[PBE0-D3(BJ)/SMD//B3LYP-D4] aqueous-phase reaction of HF with SiH2F-SiH3 (Si cluster model) that breaks the Si-Si bond, 3 extra explicit H2O, [etchant] = 1 M, associative pathway (remark: this method missed its lab check): Gibbs energy of the reactant complex relative to the separated reactants (25 °C) = 26.1 kJ/mol, Gibbs energy of the first transition state relative to the separated reactants (Si-F forms, 25 °C) = 30.0 kJ/mol, Gibbs energy of the intermediate relative to the separated reactants (adduct, 25 °C) = 29.4 kJ/mol, Gibbs energy of the second transition state relative to the separated reactants (Si-Si breaks and H transfer, 25 °C) = 84.3 kJ/mol, Gibbs energy of the product complex relative to the separated reactants (25 °C) = -76.7 kJ/mol
[r2SCAN-D4/SMD//B3LYP-D4] H3PO4-promoted hydrolytic cleavage of the Si–O bond of Si(NH2)3-OSiH3 (a cluster representing silicon oxynitride) in water, 3 extra explicit H2O, [etchant] = 1 M, associative pathway (remark: this method missed its lab check): Gibbs energy of the reactant complex relative to the separated reactants (25 °C) = -17.3 kJ/mol, Gibbs energy of the first transition state relative to the separated reactants (Si-O forms, 25 °C) = 8.4 kJ/mol, Gibbs energy of the first intermediate relative to the separated reactants (adduct, 25 °C) = -10.4 kJ/mol, Gibbs energy of the second transition state relative to the separated reactants (H transfer, 25 °C) = -16.9 kJ/mol, Gibbs energy of the second intermediate relative to the separated reactants (adduct, 25 °C) = -15.4 kJ/mol, Gibbs energy of the third intermediate relative to the separated reactants (adduct, 25 °C) = -69.4 kJ/mol